Computed values

Within DFT (r2SCAN), In7HfO12 (space group R-3, no. 148) is found to have a 300 K resistivity of 8-nm-wide square nanowires calculated with the r²SCAN functional of 79.1 uOhm cm.
MnTiGeO5 (space group P-1, no. 2) was studied in r2SCAN+U, with HSE06's ε∞, where its highest optical phonon frequency for q → 0 including the nonanalytic term equals 874 cm^-1 and its static birefringence Δn(0) equals 0.79.
Within DD-r2SCANH with spin-orbit coupling, Sr2Bi2O5 (space group P2_1/m, no. 11) is found to have a calculated E_g of 4.0 eV.
Within HSE06+D3, HfSnS3 (space group Pnma, no. 62) is found to have a calculated E_g of 1.4 eV.
Experiment gives Al0.25Ga0.75N (alloy, amorphous) an optical gap of 4.1 eV (film, from transmission cutoff near 300 nm, UV-visible transmission). Within hybrid DFT (HSE06), Ga3AlN4 (space group P-43m, no. 215) is found to have a calculated E_g of 3.6 eV.
In the lab, Si2O3 (phase not stated) shows a refractive index of 1.55 (film, at 1000 nm). Si2O3 (space group R-3c) was studied in HSE06, on the structure from r2SCAN, of the electrons alone, at long wavelengths, where its HSE06 birefringence equals 0.035 and its n (HSE06) equals 1.610.
Ac4AsS3 (space group C2/m) was studied in r2SCAN, from the optical spectrum, where its Drude plasma frequency equals 4.88 eV.
Within DFT (r2SCAN), cubic perovskite BaThO3 is found to have a shear modulus of elasticity of 54 GPa and a Young's modulus E of 140 GPa.
The (001) surface of Tl2MgNiAl10F36 (space group P-1) was studied in DFT (r2SCAN) (remark: may be polar), where its surface energy equals 1.4 J/m².
ThPdSn (space group F-43m, no. 216) was studied in DFT (r2SCAN), where its calculated density equals 9.75 g cm⁻³, its energy above the lowest-energy combination of other phases equals -116 meV/atom and its E_coh per atom equals 5.39 eV atom⁻¹.
Within DFT (r2SCAN), the (01-12) facet of Co5Pt (space group R-3m, no. 166) is found to have a surface energy of 2.2 J/m².
Within r2SCAN+rVV10, Cu2CdSnTe3S (space group Cm) is found to have a lattice contribution to the thermal conductivity along a at 300 K (Boltzmann transport, r2SCAN functional) of 4.41 W/mK, a r2SCAN lattice thermal conductivity κ_L in the b direction at 300 K from the phonon Boltzmann equation of 4.07 W/mK, a lattice thermal conductivity along the c axis at 300 K (BTE, r2SCAN) of 3.67 W/mK, a MFP below which phonons contribute 50% of κ_lat at 300 K (r²SCAN, BTE) of 91.1 nm, an isotopically pure average lattice thermal conductivity at 300 K (r2SCAN, BTE) of 3.97 W/mK and a four-phonon scattering fraction for heat-carrying modes at 300 K from the Boltzmann transport equation with r2SCAN of 16.6 %.